Calculated properties

tetragonal Cs2Rb2K2O in I41/acd, tetragonal by DFT-r2SCAN → density ρ 1.92 g/cc, decomposition energy (negative if stable) 41 meV per atom, atomisation energy per atom 1.52 eV per atom, total DOS at the Fermi energy 0.55 per eV per atom
tetragonal CaAg4Al8Si in P4mm, tetragonal, (201) surface by DFT-r2SCAN → specific surface energy 1.1 J/m^2